Computed values

NiCo<sub>2</sub>Al<sub>3</sub> (P4/mmm) by hybrid DFT (HSE06) -> formation energy per atom -0.52 eV/atom
Ti<sub>3</sub>VAl<sub>2</sub>N<sub>2</sub> (P3m1) by OFR2 -> formation energy per atom -1.21 eV/atom
SnGe4C (I-4m2) by PET-OMat-S (machine-learned potential) -> formation energy per atom 0.48 eV/atom
In<sub>5</sub>NP<sub>4</sub> (R3m) by hybrid DFT (HSE06) -> theoretical band gap 0.00 eV
Cr<sub>5</sub>Cu (Cmmm) by rev-vdW-DF2 (remark: doubtful: it includes the strain energy of another functional's geometry) -> formation energy per atom 0.21 eV/atom
NbAg (P4/nmm) by DFT (r2SCAN) -> ρ<sub>calc</sub> 9.478 g/cm3, mean nearest-neighbour (NN) spacing 2.788 angstrom, cell parameter a 2.788 angstrom, unit-cell parameter c 9.049 angstrom, average Nb-site bond length (12 nearest neighbors) 2.941 angstrom
VW (P4/nmm) by WC -> electronic density of states near the Fermi level (within about 0.2 eV) 0.854 states/eV per atom, avg. Fermi velocity v<sub>F</sub> 5.110 10⁵ m/s
Ge2Si5C (Amm2) by DFT-PBEsol -> theoretical band gap 0.00 eV
Hf<sub>2</sub>GaAs<sub>3</sub> (P-4m2) by SevenNet-0 (machine-learned potential) -> Hill shear modulus 28.98 GPa, aggregate Young's modulus Y (VRH) 79.81 GPa, second-order elastic constant C<sub>11</sub> 170.4 GPa, second-order elastic constant C<sub>12</sub> 107.4 GPa, second-order elastic constant C<sub>13</sub> 73.24 GPa, second-order elastic constant C<sub>33</sub> 140.9 GPa
chalcopyrite BeSiN<sub>2</sub> by PET-MAD-S 1.6 (machine-learned potential) -> formation energy per atom -1.43 eV/atom
K3AuO2 (Ibam) by rMGGAC -> theoretical lowest direct bandgap 2.653 eV
NiZnTe (F-43m) by hybrid DFT (HSE06) -> lowest zone-center optical phonon frequency (negative if imaginary) 132.1 1/cm
W4Nb2C3Si3 (P3m1) by PET-MAD-S 1.6 (machine-learned potential) -> bulk elastic modulus 235 GPa
CsAuC<sub>2</sub> (P4/mmm) by DFT-PBEsol -> volume per atom 29.2 Å³ per atom
CdPbAs<sub>2</sub> (I-42d) by SCAN+rVV10 -> theoretical band gap 0.00 eV
Sc3AlN4 (R-3m), -1% biaxial strain in the (0001) plane by DFT (r2SCAN) -> total energy per atom referenced to zero strain 3.891 meV atom⁻¹, mean biaxial stress (tension positive) -5.582 GPa